First-principles data

r²SCAN gives Fe3PtAs8 (iron platinum arsenide) in #10 a plasma energy ħω_p of 2.40 eV, a v_F,rms of 4.50 ×10⁵ m/s, a ρ_0λ product of 40.5 ×10⁻¹⁶ Ω m², a minimum plasma frequency of 1.31 eV, a largest principal plasma frequency of 3.65 eV and a ρ_0λ along the best axis of 18.5 ×10⁻¹⁶ Ω m².
r²SCAN gives Fe5Rh2Pd2 intermetallic in #12 a plasma energy ħω_p of 5.49 eV, a v_F,rms of 4.65 ×10⁵ m/s, a ρ_0λ product of 9.87 ×10⁻¹⁶ Ω m², a minimum plasma frequency of 5.11 eV, a largest principal plasma frequency of 6.08 eV and a ρ_0λ along the best axis of 7.48 ×10⁻¹⁶ Ω m².